## C2FTi3 (P-4m2, No. 115)
PBEsol results
N(E) within ~0.2 eV of E_F: 0.886 states/eV per atom

## TiPdPt2Si3Ge (Pm), -2.25% uniaxial strain along [001]
SCAN results
N(E) within ~0.2 eV of E_F: 0.461 states/eV per atom

## AlH3 (R-3c), -0.8% biaxial strain in the (0001) plane
LDA results
lowest q = 0 optical phonon frequency ν_opt (minus sign if imaginary): 272.5 cm-1

## hcp Au (P63/mmc)
PBEsol results
remark: doubtful
mean distance to the closest neighbouring atom: 2.867 Å
avg. NN distance at the Au site (12 neighbors): 2.887 Å